Computed values

barium gold bismuth selenide BaAuBiSe₃ (space group P2₁/m), (0 0 1)-oriented surface, 9.1 Å film by DFT (PBEsol) → avg. NN distance rNN 2.787 Å, film thickness measured between the outermost atomic centers 6.866 Å, minimum interatomic distance 2.557 Å
magnesium yttrium copper phosphide MgYCuP₂ (space group P3m1), Ag_Mg defect, 1 in 9 by HSE06 hybrid DFT → calculated largest energy gap near the Fermi level 0.699 eV, calculated HOMO-LUMO energy gap ΔEHL 0.000 eV
PtSeO4 (space group Cmcm) by PBE0-1/3 → average volume per atom 12 A^3/atom
K₂WCl₄Br₂ (space group I4/m), neutral Cuᵢ defect, 36-atom cell, from the pure elements by DFT (PBEsol) (remark: doubtful: two programs disagree under PBEsol) → energy of formation -0.2 eV
LaSc₃N₂O₃ (space group Cm) by HSE06 hybrid DFT → calculated bandgap 2.8 eV
IrPt intermetallic, (001)-oriented film, about 8 Å thick, with Co for the outermost Ir by HSE06 hybrid DFT → calculated bandgap 0.0 eV
GaAlTeS (space group P3m1), Bi_Te defect, 1 in 9 by DFT-LDA (remark: doubtful) → calculated largest energy gap near the Fermi level 0.277 eV
hafnium zirconium carbide Hf₃Zr₂C₅ (space group I4/mmm), (1 1 0)-oriented surface, 9.3 Å film by HSE06 hybrid DFT → vacuum work function 4.1 eV
In₃LaY₂Ga₃ intermetallic (space group Amm2) by PET-OMAD-S (machine-learned potential) → average volume per atom 23 A^3/atom
La₅Ag₂In intermetallic (space group I4/mcm), neutral Ag_La defect (14-fold site), 32-atom cell, from the pure elements by r2SCAN+D4 → energy of formation 0.1 eV
barium tantalum oxide Ba₂TaO₄ (space group I4/mmm), (0 0 1)-oriented surface, 19.9 Å film by HSE06 hybrid DFT → density of states N(E) averaged over approximately EF ± 0.2 eV 0.265 states/eV per atom
half-Heusler VRuSb (space group F4̄3m), Os_Ru defect, 1 in 8 by HSE06 hybrid DFT → calculated largest energy gap near the Fermi level 1.133 eV, calculated HOMO-LUMO energy gap ΔEHL 1.133 eV